## Al2 C1 S1 [#122]
diffusion Monte Carlo on cohesion (with LDA's fixed nodes) results
cohesive energy by diffusion Monte Carlo: 5.15 eV per atom

## Sr2(CN2)F2 [P-3m1]
diffusion Monte Carlo on cohesion (with LDA's fixed nodes) results
cohesive energy by diffusion Monte Carlo: 5.58 eV per atom